Calculated properties

When the carbon–silicon complex (CO–SiZr) in m-zirconia (charge +3, spin 1/2, on the O site with 3 Zr at a mean 2.09 Å, about C1 symmetry, nucleus: Zr with 7 O at 2.03 to 2.35 Å, 3.37 Å from the atom with the most spin) is calculated with HSE06 (remark: the isotropic part lacks core polarization), the ⁹¹Zr anisotropic hyperfine coupling constant b (A∥ = a + 2b) is -1.05 MHz.